Simulation summary

| Crystal | Symmetry | System | Functional | Remark | Result |
|---|---|---|---|---|---|
| α-Al2O3 | R-3c | Al-site Hf paired with a native O interstitial, spin-1/2 center with charge +2 and roughly C1 symmetry | r2SCAN on HSE06 geometries | - | combined contribution of all aluminum atoms to the net spin magnetisation 0.00 electrons; combined contribution of all hafnium atoms to the net spin magnetisation 0.00 electrons; combined contribution of all oxygen atoms to the net spin magnetisation 1.00 electrons |
| w-AlN | - | Al-site Hf paired with Al-site Si, spin-1/2 center with charge +1 and roughly C1 symmetry | PBEsol on HSE06 geometries | sensitive to the k-mesh | combined contribution of all aluminum atoms to the net spin magnetisation 0.27 electrons; combined contribution of all hafnium atoms to the net spin magnetisation 0.40 electrons; combined contribution of all nitrogen atoms to the net spin magnetisation 0.31 electrons; combined contribution of all silicon atoms to the net spin magnetisation 0.02 electrons |